compound	space group	case	functional	remark	migration energy [eV]
wurtzite gallium nitride	P63mc	palladium diffusing interstitially, path: the lowest for long-range travel within one plane, charge +2	PBEsol	a change of spin could lower the barrier; not checked against measurements	0.59